We ran r²SCAN on Ta6PtIn in Pm-3 and found that its reflectivity for light of wavelength 450 nm is 56 %, its reflectivity for light of wavelength 550 nm is 63 %, its reflectivity for light of wavelength 633 nm is 63 % and its reflectivity for light of wavelength 650 nm is 63 %.